DFT results

PET-OMAD-S+D3(BJ) (machine-learned potential) gives TiHf₂Se₃S₃ [P1, #1] (at 4.5 GPa) a lowest zone-center optical phonon frequency (negative if imaginary) of 73.60 cm^-1.